DFT results

Q: What does PBE0-D3(BJ)//ωB97X-D3(BJ) give for the gas-phase ion-pair formation e⁻ + BCl(OiPr) → B(OiPr)⁺ + Cl⁻ + e⁻ (remark: not checked against measurements)?
A: The thermochemical reaction threshold ΔE(0 K) is 8.30 eV.